Computed values

| formula | symmetry | system | functional | result |
|---|---|---|---|---|
| Pd5AuIn6 | P2/m, #10 | neutral palladium vacancy (site 2 of 3), cell size N_atoms = 24 | HSE06 | N(E) within ~0.4 eV of EF 0.273 states/eV per atom |
| r-TiAl2 | - | cobalt on the titanium site, substitution level 1/8 | LDA | N(E) within ~0.4 eV of EF 0.519 states/eV per atom; total magnetic moment per cell 0.000 μB; maximum spin magnetic moment on a single atom 0.000 μB |